Calculated properties

orthorhombic ZrTa2MoSi2 in Fmm2 / PBEsol+DMFT / calculated bandgap 0.00 eV
tetragonal Ti3Ir2Pt in P4/mmm, (101) surface, 11.1 Å slab / r2SCAN+SOC / calculated bandgap 0.00 eV
monoclinic VSnS4 in P21/c / hybrid DFT (HSE06) / calculated bandgap 0.00 eV
tetragonal Li2Cu2TiS4 in I-42m, (001) surface, 16.8 Å slab / DFT (r2SCAN) / calculated bandgap 1.87 eV
InGa4As2Sb3 in I-4m2, (100) surface, 6.4 Å film / hybrid DFT (HSE06) / calculated bandgap 0.34 eV
Rb2PdI6 in I4/m, (101) surface, 6.3 Å film / DFT (PBEsol) / calculated bandgap 0.32 eV
In2CoNiSb2, (11-20) thin film, film thickness ~9 Å, {110}-oriented with respect to the parent cubic axes, Au in place of the outermost Co / hybrid DFT (HSE06) / calculated bandgap 0.00 eV
orthorhombic astatine (At) in Cmce / vdW-DF-cx / calculated bandgap 0.77 eV
tetragonal CaFe2Si2 in I4/mmm / HSE12s / calculated bandgap 0.00 eV
orthorhombic SrSc2S4 in Cmcm / hybrid DFT (HSE06) / calculated bandgap 1.86 eV
Ta2Mo3 in R-3m, (0001) surface, 18.5 Å film / HSE12s / calculated bandgap 0.00 eV
rhombohedral LaFeO3 in R-3c / hybrid DFT (HSE06) (remark: doubtful) / calculated bandgap 1.87 eV
rhombohedral ordered In0.2Al0.8P0.8As0.2 in R3m / HISS / calculated bandgap 2.19 eV
hexagonal KVSe2 in P63/mmc, (11-20) surface, 6.9 Å slab / DFT (r2SCAN) (remark: doubtful: the cells may differ in a second way, such as a distortion that only some of them made, so their differences needn't come from the stated change) / calculated bandgap 0.40 eV
monoclinic Ag2Te2Se in C2/m, (010) surface, 8.2 Å slab / hybrid DFT (HSE06) / calculated bandgap 0.00 eV
cubic PdIn2 in Fm-3m, (111) surface, 7.3 Å slab / r2SCAN+D3(BJ) / calculated bandgap 0.00 eV
orthorhombic Sr2Sn in Pnma, (001) surface, 15.0 Å slab / DFT (PBEsol) (remark: doubtful: the gap is so narrow that the bands may be crossed or inverted) / calculated bandgap 0.11 eV
hexagonal MgV4GaC2 in P-6m2, (11-20) surface, 7.3 Å slab / hybrid DFT (HSE06) / calculated bandgap 0.00 eV
tetragonal Sn4SeS4 in I4/m / hybrid DFT (HSE06) / calculated bandgap 0.00 eV
cubic Cs2NaCrF6 in Fm-3m, (110) surface, 9.2 Å slab / HSEsol / calculated bandgap 4.98 eV
Ti2InN, (11-20) film, about 9 Å thick (on the ordered crystal's own axes), with Tl for the outermost In / hybrid DFT (HSE06) / calculated bandgap 0.00 eV
rhombohedral Ba2Au3 in R-3m / DFT (r2SCAN) / calculated bandgap 0.00 eV
ScGaAl, (001) thin film, thickness: approx. 8 Å, indexing: ordered cell, substitution: Ge for outermost Ga / hybrid DFT (HSE06) / calculated bandgap 0.00 eV
monoclinic InAl2B2As5 in Cm, (010) surface, 3.8 Å slab / hybrid DFT (HSE06) / calculated bandgap 1.96 eV